Calculations on D03 Mn<sub>3</sub>Si (+1% biaxial strain in the (001) plane) with MVS yield a density of electronic states g(E) within roughly 0.2 eV on either side of the Fermi level of 0.677 states/eV per atom, an average band velocity magnitude at E<sub>F</sub> of 1.907 10⁵ m/s, a spin polarization near the Fermi level of 56.00 % and a maximum local spin moment of 2.660 μB. Measurements on unstrained Mn3Si (D0_3, Fm-3m) find an ordered moment of 0.19 μB (for Mn, 4.2 K, B/D sites). Calculations on CoRe<sub>3</sub> in P6<sub>3</sub>/mmc, No. 194 with r²SCAN yield a density of electronic states g(E) within roughly 0.2 eV on either side of the Fermi level of 0.893 states/eV per atom. With HSE, we obtain for RhV<sub>3</sub>Hf<sub>2</sub> in R-3m, No. 166 a density of electronic states g(E) within roughly 0.2 eV on either side of the Fermi level of 0.281 states/eV per atom, a Hill shear modulus of 82.05 GPa, an E<sub>VRH</sub> of 215.3 GPa, an elastic constant C<sub>11</sub> of 281.1 GPa, an elastic constant C<sub>12</sub> of 128.3 GPa and an elastic constant C<sub>13</sub> of 148.1 GPa. With mBEEF, we obtain for SnGe9 in I-4m2 a density of electronic states g(E) within roughly 0.2 eV on either side of the Fermi level of 0.010 states/eV per atom. With r²SCAN, we obtain for NiCu<sub>3</sub>PdSc in R3m, No. 160 (+1.5% biaxial strain in the (0001) plane) a density of electronic states g(E) within roughly 0.2 eV on either side of the Fermi level of 0.447 states/eV per atom, a strain energy of 4.648 meV atom⁻¹ and a ⟨σ<sub>∥</sub>⟩ (tension positive) of 3.667 GPa. Calculations on Ga4AlN2As3 in R3m with r²SCAN yield a density of electronic states g(E) within roughly 0.2 eV on either side of the Fermi level of 0.063 states/eV per atom. With PBEsol+D3(BJ), we obtain for Hg7Ag2 in P-31m a density of electronic states g(E) within roughly 0.2 eV on either side of the Fermi level of 0.323 states/eV per atom. Calculations on ThCuPO in P4/nmm (-1% biaxial strain in the (110) plane) with GAM yield a density of electronic states g(E) within roughly 0.2 eV on either side of the Fermi level of 0.064 states/eV per atom, a strain energy of 2.796 meV atom⁻¹ and a ⟨σ<sub>∥</sub>⟩ (tension positive) of -2.430 GPa. With r²SCAN, we obtain for Ti<sub>2</sub>WGe<sub>2</sub>Si<sub>4</sub> in C2/m, No. 12 (on the lattice of WMo2Ge2Si4) a density of electronic states g(E) within roughly 0.2 eV on either side of the Fermi level of 0.389 states/eV per atom. With GGA-PBEsol, we obtain for AlFe<sub>2</sub>Ti in P4/mmm, No. 123 (-0.75% biaxial strain in the (100) plane) a density of electronic states g(E) within roughly 0.2 eV on either side of the Fermi level of 1.129 states/eV per atom, an average band velocity magnitude at E<sub>F</sub> of 1.957 10⁵ m/s, a spin polarization near the Fermi level of -47.26 %, a maximum local spin moment of 0.341 μB, a strain energy of 1.545 meV atom⁻¹ and a ⟨σ<sub>∥</sub>⟩ (tension positive) of -2.807 GPa. Calculations on ZrWS<sub>4</sub> in Cmm2, No. 35 with rev-vdW-DF2 yield a density of electronic states g(E) within roughly 0.2 eV on either side of the Fermi level of 0.615 states/eV per atom. Calculations on HfN in P6<sub>3</sub>/mmc, No. 194 (-2.25% uniaxial strain along [0001]) with HSE yield a density of electronic states g(E) within roughly 0.2 eV on either side of the Fermi level of 0.186 states/eV per atom, a strain energy of 10.68 meV atom⁻¹ and a stress along the uniaxial loading direction (positive for tension) of -13.39 GPa. With LDA (VWN), we obtain for TiCo2Si6 in P-3m1 (-3% biaxial strain in the (11-20) plane) a density of electronic states g(E) within roughly 0.2 eV on either side of the Fermi level of 0.366 states/eV per atom. With HSE06+D3(BJ), we obtain for AlNi<sub>5</sub>Se<sub>2</sub> in I4/mmm, No. 139 a density of electronic states g(E) within roughly 0.2 eV on either side of the Fermi level of 0.253 states/eV per atom. With HSE, we obtain for Y<sub>3</sub>O<sub>2</sub> in R-3m, No. 166 (remark: doubtful: the average over energy may be far from the value at the Fermi level itself, and can even change the other way) a density of electronic states g(E) within roughly 0.2 eV on either side of the Fermi level of 0.550 states/eV per atom. Calculations on TaZrHfS<sub>6</sub> in P3m1, No. 156 (at 0.5 GPa) with GGA-PBEsol yield a density of electronic states g(E) within roughly 0.2 eV on either side of the Fermi level of 0.281 states/eV per atom. Calculations on PbSiGe<sub>2</sub> in Pmm2, No. 25 (+1.5% biaxial strain in the (001) plane, other dimensions held) with GGA-PBEsol yield a density of electronic states g(E) within roughly 0.2 eV on either side of the Fermi level of 0.137 states/eV per atom, a strain energy of 4.481 meV atom⁻¹ and a ⟨σ<sub>∥</sub>⟩ (tension positive) of 1.767 GPa. With rMS-RPBEl, we obtain for ZnSnMgSe<sub>3</sub> in P3m1, No. 156 (on the lattice of CdSnZnSe3) a density of electronic states g(E) within roughly 0.2 eV on either side of the Fermi level of 0.029 states/eV per atom. Calculations on AgCo<sub>3</sub>Ru in R3m, No. 160 (at 4 GPa) with TM yield a density of electronic states g(E) within roughly 0.2 eV on either side of the Fermi level of 1.141 states/eV per atom, a spin polarization near the Fermi level of -36.72 % and a maximum local spin moment of 1.812 μB. With r²SCAN, we obtain for Al<sub>4</sub>Ni<sub>2</sub>CuPt in Amm2, No. 38 a density of electronic states g(E) within roughly 0.2 eV on either side of the Fermi level of 0.295 states/eV per atom. Calculations on GaCoFe in I4mm, No. 107 with r²SCAN yield a density of electronic states g(E) within roughly 0.2 eV on either side of the Fermi level of 0.532 states/eV per atom, an average band velocity magnitude at E<sub>F</sub> of 4.631 10⁵ m/s, a spin polarization near the Fermi level of -46.15 % and a maximum local spin moment of 2.842 μB. With LDA, we obtain for Au<sub>8</sub>Pd in I4/mmm, No. 139 a density of electronic states g(E) within roughly 0.2 eV on either side of the Fermi level of 0.298 states/eV per atom. Calculations on SrAg4Sb4 in I4/m with HSEsol yield a density of electronic states g(E) within roughly 0.2 eV on either side of the Fermi level of 0.213 states/eV per atom. Calculations on Ni<sub>2</sub>Cu<sub>2</sub>LiLa in P-3m1, No. 164 with HSE yield a density of electronic states g(E) within roughly 0.2 eV on either side of the Fermi level of 0.342 states/eV per atom. With r²SCAN, we obtain for AlB2-type PuB<sub>2</sub> (+2% uniaxial strain along [0001]) (remark: not the ground state) a density of electronic states g(E) within roughly 0.2 eV on either side of the Fermi level of 1.013 states/eV per atom, an average band velocity magnitude at E<sub>F</sub> of 2.384 10⁵ m/s, a spin polarization near the Fermi level of 53.42 %, a maximum local spin moment of 4.191 μB, a strain energy of 4.027 meV atom⁻¹ and a stress along the uniaxial loading direction (positive for tension) of 5.451 GPa. Calculations on SnVS<sub>2</sub>Se<sub>2</sub> in C2/m, No. 12 with SCAN+rVV10 yield a density of electronic states g(E) within roughly 0.2 eV on either side of the Fermi level of 0.233 states/eV per atom, a spin polarization near the Fermi level of 65.20 % and a maximum local spin moment of 1.310 μB. Calculations on FeRh<sub>4</sub> in R-3m, No. 166 (at 12 GPa) with TASK yield a density of electronic states g(E) within roughly 0.2 eV on either side of the Fermi level of 1.099 states/eV per atom. Calculations on TaZrSr<sub>2</sub>O<sub>6</sub> in Fm-3m, No. 225 (-1.5% uniaxial strain along [110]) with OFR2 yield a density of electronic states g(E) within roughly 0.2 eV on either side of the Fermi level of 0.196 states/eV per atom. Calculations on Ni<sub>2</sub>YLaGe<sub>4</sub> in Amm2, No. 38 (+0.75% biaxial strain in the (001) plane) with GGA-PBEsol yield a density of electronic states g(E) within roughly 0.2 eV on either side of the Fermi level of 0.445 states/eV per atom, a strain energy of 0.830 meV atom⁻¹ and a ⟨σ<sub>∥</sub>⟩ (tension positive) of 1.050 GPa. Calculations on PdRuSi2 in P4mm with HSE yield a density of electronic states g(E) within roughly 0.2 eV on either side of the Fermi level of 0.374 states/eV per atom and an average band velocity magnitude at E<sub>F</sub> of 3.085 10⁵ m/s. With v2-sregTM, we obtain for AlRu<sub>4</sub>Hf<sub>3</sub> in R-3m, No. 166 a density of electronic states g(E) within roughly 0.2 eV on either side of the Fermi level of 0.408 states/eV per atom. With optB88-vdW, we obtain for BiBa<sub>3</sub>As<sub>4</sub> in Immm, No. 71 (+2.25% uniaxial strain along [001]) (remark: doubtful) a density of electronic states g(E) within roughly 0.2 eV on either side of the Fermi level of 0.367 states/eV per atom.